Calculated properties

Calculations on AlNiS2 (I212121, No. 24) with DFT (r2SCAN) yield a CBM effective mass of 2.70 m0.
Calculations on PaY2Rb2S6 (C2/m, No. 12) with r²SCAN+rVV10 yield a CBM effective mass of 1.50 m0.